First-principles data

[HISS+SOC] In2AlCu3Se6 (space group #5) (remark: doubtful: it includes the strain energy of another functional's geometry): energy of mixing from CuAlSe2 and CuInSe2 in the P-4m2 structure = -7.874 meV/atom